First-principles data

sX-LDA predicts that Be6SeS5 [P31m] (remark: doubtful: it includes the strain energy of another functional's geometry) has an E_mix (ref. BeSe and BeS, both P-3m1) of 3.452 meV per atom.